DFT results

Compound  System  Functional  Remark  Result
amorphous HfO₂ film surface with an areal OH density of 6.7/nm²  reaction O-[C4H12NSi]* + Hf(NMe2)4 → O-Hf(NMe2)3* + [C4H12NSi]NMe2 (Hf(NMe2)4 = tetrakis(dimethylamido)hafnium) at a full inhibitor layer of bis(dimethylamino)dimethylsilane (bound by SiMe2(NMe2)2 + H* → SiC4H12N* + C2H7N; 1.7 per nm²), less one molecule per cell,, 1.19 nm² of surface per supercell  ωB97M-V//r2SCAN+rVV10  not checked against measurements; one patch of a glass that a learned potential made; other bonds change too; the separated products may be too high  reaction energy (from the separated reactants to the separated products) -0.30 eV
elementary step Ni(PF₃)₄* → Ni(PF₃)₃* + PF₃* on NiSi(111) with mixed Ni/Si termination  -  rev-vdW-DF2  this method puts whole depositions too far uphill  reaction energy (each species adsorbed separately) -1.17 eV